Crystal & Space group & Theory & Permittivity at 633 nm (ε1) & Permittivity at 633 nm (ε2) \\
\hline
Sr4AlSb4 & P4_2/nmc, no. 137 & r²SCAN+rVV10 & 8.8 & 4.0 \\
B2 LuMg & Pm-3m & DFT-r2SCAN & -6.3 & 16 \\
Pd8Al2Sn & Immm, no. 71 & DFT-r2SCAN & -7.9 & 21 \\
Hf3C2As & P63/mmc & DFT-r2SCAN & 14 & 22 \\
CrRh5Cu2 & I4/mmm, no. 139 & DFT-r2SCAN & -21 & 33 \\
MoCrRh6 & P4/mmm & DFT-r2SCAN & -19 & 49 \\
Ti4Mn3Au & P4/mmm, no. 123 & DFT-r2SCAN & 5.5 & 23 \\
BaSrPd2Ga2 & P-3m1, no. 164 & DFT-r2SCAN & -9.6 & 8.2 \\
Mg2RhHg2 & I4/mmm, no. 139 & DFT-r2SCAN & -13 & 19 \\
Sr4Au5Ge2 & P2/m & DFT-r2SCAN & -8.1 & 10 \\
SrMg8Rh4 & I4/mmm, no. 139 & DFT-r2SCAN & -5.1 & 13 \\
LaZnSn & P6_3/mmc, no. 194 & DFT-r2SCAN & 3.2 & 23 \\
Cu4AgAl3 & Pmma, no. 51 & DFT-r2SCAN & -2.2 & 22 \\
Sr4Au2Zn & R-3m, no. 166 & DFT-r2SCAN & -2.0 & 6.0 \\
MgAg2Au & I-4m2, no. 119 & DFT-r2SCAN & -17 & 3.2 \\
Cu2NiSn & Pmmn, no. 59 & DFT-r2SCAN & -3.4 & 10 \\